Computed values

At the HSE06+D3 level, 1T-SnS<sub>2</sub> shows a calculated band gap of 2.19 eV. Experiment gives it a band gap of 2.2 eV (CdI2 type, berndtite). At the HSE06 level, Ba<sub>18</sub>Y<sub>11</sub>Mo<sub>6</sub>SbO<sub>54</sub> in P-1, no. 2 shows a calculated band gap of 1.04 eV. At the r2SCAN level, KNaCaLu4O8 in P21/m shows a calculated band gap of 4.37 eV. According to r2SCAN+rVV10, rh-In<sub>2</sub>O<sub>3</sub> has a bulk modulus B<sub>0</sub> of 181 GPa. In experiments on In2O3 (R-3c), the bulk modulus is 215.1 GPa (hexagonal).